First-principles data

N dangling bond (backed by three Si) near the interface of Si3N4 on Si(111), 5.2 Å into the amorphous Si3N4 from interface 1, total charge 0, reaction: N-H → bare N + H on a nearby anion by r2SCAN + harmonic transition-state theory (remark: one path at one site in one model; only H's modes are counted; no tunnelling; not checked against measurements) → kinetic isotope effect on the forward rate, hydrogen over deuterium (at 125 °C) 3.9, kinetic isotope effect on the forward rate, hydrogen over deuterium (at 400 °C) 2.4, kinetic isotope effect on the reverse rate, hydrogen over deuterium (at 125 °C) 3.7, kinetic isotope effect on the reverse rate, hydrogen over deuterium (at 400 °C) 2.3
otherwise unpassivated InN(10-10) surface, reaction In(CH3)2* → InCH3* + CH3* (decomposition of an adsorbed fragment; the group's CH3 moves to a surface In atom that is three or more bonds from its site, and its In atom bonds to a surface N atom that is two bonds from its site) at two bonded surface atoms (In-H and N-In(CH3)2), 1.61 nm² supercell by r2SCAN+rVV10 (remark: this method missed its lab check on barriers; the surface rearranged as it relaxed) → activation barrier (from the start of the path) 0.18 eV, reverse barrier 0.34 eV
amorphous gallium zinc oxide with an atomic Ga:Zn ratio of 1:5, Ga atom (neighbours O at 1.86, 1.92 and 2.05 Å; H at 1.71 Å; nearest metal Ga at 2.58 Å; 1.43 Å from the defect) at an O vacancy holding one H (charge -1; as H on metal; the missing O was bonded to 2 Ga and 1 Zn; nearest metals Ga at 1.4 Å, Ga at 1.6 Å, Zn at 1.7 Å, Zn at 3.2 Å and Zn at 3.3 Å) by r2SCAN (remark: such values missed their lab check; a learned potential made the glass; it may ionize in a larger cell; metals trap two of the electrons, and in HSE06 such forms are almost never as stable as charge +1) → quadrupole coupling C_Q of ⁷¹Ga 9.1 MHz, field-gradient asymmetry η 0.86
amorphous In-Ga-Zn oxide (In:Ga:Zn = 10:1:1), O atom (bonded to 3 In and 1 Ga; 2.72 Å from the defect) at an O vacancy holding one H (charge +1; as H on metal; the missing O was bonded to 3 In and 1 Ga; nearest metals Ga at 1.8 Å, In at 2.2 Å, In at 2.5 Å, In at 2.8 Å and In at 3.6 Å) by HSE06 on r2SCAN geometries (remark: such values missed their lab check; a learned potential made the glass; the structure isn't a minimum in HSE06) → quadrupole coupling C_Q of ¹⁷O -2.74 MHz
AlN(10-10), with one NH2 on each top Al and one H on each top N, surface N atom (bonded to H and Al, and to Sn of the adsorbate; accepting an H bond from N; level with the adsorbate-free surface's top heavy atom) beside the adsorbed product of the step N-H* + Sn(NMe2)4 → N-Sn(NMe2)3* + HNMe2, coverage 1.08 per nm² by r2SCAN on r2SCAN+rVV10 geometries (remark: the product may have lower forms) → Bader charge of N (ground state) -1.70 e, Bader charge of N (with the core hole, counting its charge) -1.41 e
zinc-blende GaP [F-43m], Ru on Ga's site, charge -1, spin 1, about C3v symmetry, nucleus: P with 4 Ga at 2.35 to 2.37 Å, 5.95 Å from the atom with the most spin, mean of 6 alike by PBEsol on HSE06 geometries (remark: the ground state is unsure; the isotropic part lacks core polarization; in a test radical the isotropic part was over 25% off the all-electron value) → isotropic ³¹P hyperfine coupling a 45.2 MHz, axial ³¹P hyperfine coupling b (A∥ = a + 2b) 3.96 MHz
α-cristobalite SiO2(101) with 4.9 single silanols per nm², reaction Ge-O-H* + GaMe3 → Ge-O-GaMe2* + CH4 (next cycle's ligand exchange; following O-H* + GeCl4 → O-GeCl3* + HCl and then O-GeCl3* + H2O → O-GeCl2(OH)* + HCl and then O-GeCl2(OH)* + H2O → O-GeCl(OH)2* + HCl and then O-GeCl(OH)2* + H2O → O-Ge(OH)3* + HCl; the grafted Ge is bonded to one O of the surface), 1.63 nm² cell by r2SCAN+rVV10 (remark: this method missed its lab check on barriers) → activation barrier (from the adsorbed state) 0.74 eV, transition-state energy (relative to the separated reactants) -0.13 eV, reverse barrier (from the adsorbed products) 1.50 eV, overall barrier (largest rise from any state to a later one, desorption included) 0.74 eV
clean GaAs(111)B-2×2, reaction SiH4(g) → SiH3* + H* (dissociative adsorption) at two atoms of one trimer (bare As and bare As), 1.66 nm² cell by ωB97M-V//r2SCAN+rVV10 (remark: r2SCAN+rVV10 missed its lab check on barriers; a lower path may exist; other bonds change too) → reverse barrier 0.87 eV
Si(110), with one H on each top Si atom, etch step (*Si)(*SiH)2SiF + H2O2(g) → (*Si)(*SiH)SiF(OH) + *SiH(OH) (H2O2 breaking the Si-Si chain bond), 1.25 nm² cell by RPBE//r2SCAN+rVV10 (remark: not checked against measurements) → adsorption energy before reaction (negative if bound) 0.08 eV, reaction energy (from the separated reactants to the product) -3.03 eV
Si$_{0.5}$Ge$_{0.5}$(100)-2×1 with 1 ML of H (one on every dimer atom), Si atom (in C4H13N2Si; bonded to H and 2 N, and to Si of the surface) of the adsorbed product of the step Si-H* + SiH(NMe2)3 → Si-SiH(NMe2)2* + HNMe2, 0.82 nm⁻² coverage by PBEsol ΔSCF on r2SCAN+rVV10 geometries (remark: not checked against measurements; one random arrangement of the alloy; the product may have lower forms) → core-level Si 2p3/2 binding-energy shift (relative to Si bonded to H and 3 N in gaseous SiH(NMe2)3) -1.19 eV
amorphous In-Zn oxide (In:Zn = 2:1), In atom (with a share of the trapped electrons; neighbours O at 2.12, 2.14, 2.21, 2.21 and 2.38 Å; nearest metal In at 2.81 Å; 4.39 Å from the defect) at interstitial H (charge -1; as a hydroxyl; nearest metals In at 2.4 Å, In at 2.5 Å, In at 2.6 Å, Zn at 2.6 Å and In at 2.9 Å) by HSE06 on r2SCAN geometries (remark: such values missed their lab check, which had only other elements; a learned potential made the glass; the structure isn't a minimum in HSE06; it may ionize in a larger cell; metals trap two of the electrons, and in HSE06 such forms are almost never as stable as charge +1; includes a lasting rearrangement of the glass) → quadrupole coupling C_Q of ¹¹⁵In 132 MHz, field-gradient asymmetry η 0.20
amorphous GaF3, reaction Ga* + 3 F* + 2 Zn(C2H5)2(g) → Ga vacancy + GaF(C2H5)2(g) + 2 ZnF(C2H5)(g) at a top Ga atom (originally bonded to 5 F), 1.39 nm² cell by HSE06-D3(BJ)//r2SCAN+rVV10 (remark: r2SCAN+rVV10 missed its lab check on which materials etch; one site of one small amorphous model) → overall reaction energy per atom removed 1.90 eV
alpha-Al2O3 [R-3c], Ta on Al's site, net spin 3 μB at charge -1 and 2 μB at charge -2 by r2SCAN (remark: this method missed its lab check) → transition level above valence band (-1/-2) 6.99 eV, transition level below conduction band (-1/-2) 0.16 eV
amorphous indium gallium oxide with an atomic In:Ga ratio of 1:1, O atom (of a hydroxyl; neighbours Ga at 1.95 Å (which has 5 O), In at 2.16 Å (5 O); H at 0.975 Å; 0.98 Å from the defect) at interstitial H (charge +1; as a hydroxyl; nearest metals Ga at 2.4 Å, Ga at 2.4 Å, In at 2.8 Å, In at 2.9 Å and Ga at 3.0 Å), broadened by 1 eV, energy scale aligned to the experimental peak of ZnO by r2SCAN with a full core hole (remark: such values missed their lab check; a learned potential made the glass; includes a lasting rearrangement of the glass) → onset of the O K-edge absorption (where the cross-section reaches 0.25 Mb) 533.36 eV, centroid of the O K-edge absorption (over 528 to 548 eV) 539.62 eV, peak energy of the O K-edge absorption (1st of 2 peaks) 535.1 eV, peak energy of the O K-edge absorption (2nd of 2 peaks) 540.3 eV
As dangling bond (back-bonded to two Ga) near the Al$_2$O$_3$/As-terminated GaAs(001) interface, 0.7 Å into the GaAs from interface 1, the upper As-terminated (001) face of GaAs against Al2O3, total charge 0, reaction: among the atoms of As• + NH3, a step that breaks As-As, Al-N and N-H and forms As-N, As-H and Al-N by r2SCAN+rVV10 + transition-state theory with a kT/h prefactor (remark: one path at one site in one model; a more direct path may be much lower; not checked against measurements) → log10 of the zero-point-corrected forward rate per second (at 125 °C) -16.8, log10 of the zero-point-corrected forward rate per second (at 400 °C) -4.4, log10 of the zero-point-corrected reverse rate per second (at 125 °C) -9.0, log10 of the zero-point-corrected reverse rate per second (at 400 °C) 0.2
N-covered NiAl(110) at a coverage of 8.7 N atoms/nm², starting from the clean surface, 0.92 nm² supercell by r2SCAN+rVV10 (remark: a rebuilt layer, which a real surface needn't reach) → mean Bader charge (added N bonded to 3 Al) -2.35 e, mean N-Al bond length (added N bonded to 3 Al) 1.834 Å
Ti$_3$SiC$_2$ [P6$_3$/mmc, No. 194], point defect H$_{i}$, energetically preferred site, H with 2 Ti and 3 Si neighbors, referenced to H$_2$ gas by r2SCAN (remark: not checked against measurements) → solution energy (without zero-point energy) 0.39 eV, solution energy (with zero-point energy) 0.38 eV
substitutional As on the Ga site near the interface of Al$_2$O$_3$ on cation-terminated In$_{0.5}$Ga$_{0.5}$As(001), 0.6 Å into the In$_{0.5}$Ga$_{0.5}$As from interface 1, its upper cation-terminated (001) face against Al$_2$O$_3$ by HSE06 (remark: one site in one model; this method missed its lab check) → transition level above valence band of In0.5Ga0.5As (+2/0) 0.39 eV
the aqueous oxidation of the Si-H bond of SiH(CH3)2-H (a cluster model of hydrogen-rich SiC or SiCO) by HO2⁻, 3 further explicit waters, etchant at 1 mol/L, one-step oxidation by ωB97M-V/C-PCM//B3LYP-D4 (remark: this method missed its lab check) → Gibbs energy barrier at 25 °C (largest rise from the reactants or any minimum reached first) 84.0 kJ/mol, log10 of the Eyring rate per bond in s⁻¹ (25 °C, 1 mol/L of etchant) -1.9
gaseous TaCl3(NEtMe), name: trichloro(ethylmethylamido)tantalum by binary-encounter-Bethe (BEB) theory on G0W0 levels//ωB97X-D3(BJ) (remark: not checked against measurements) → peak total electron-impact ionization cross section 26.5 Å², electron energy at the peak of the ionization cross section 70 eV
OAc⁻ formation from La(OAc)$_3$ by gas-phase DEA with loss of neutral La(OAc)$_2$ by B2GP-PLYP-D3(BJ)//ωB97X-D3(BJ) (remark: not checked against measurements) → thermochemical threshold energy at 0 K 2.86 eV
p(2×2)-O on Ru(0001) at a quarter monolayer in hcp hollows, band of the torsion of CH3 bonded to N (3 modes per cell) at the reacting site after the step Hf(NMe2)4 → Hf(NMe2)3* + NMe2*, 1.0 nm² surface cell by rev-vdW-DF2 (remark: not checked against measurements; the product may have lower forms) → infrared intensity (per cell, field normal to the surface) 3.9 km/mol
surface dissociation step C$_2$H$_4$* + * → CH$_2$CH* + H* on Hf/N-terminated HfN(100) by rev-vdW-DF2 (remark: this method missed its lab check) → activation barrier from the adsorbed reactant 0.94 eV, energy of the transition state relative to the gas-phase reactant -0.04 eV
anatase TiO2 with 1 In for Ti and 1 V for Ti in 16 formula units, lowest arrangement found, stress-free by LDA (remark: the same calculation in r2SCAN+rVV10 missed its lab check; these methods wrongly put other TiO2 phases below rutile) → energy relative to the rutile phase -9.7 meV per formula unit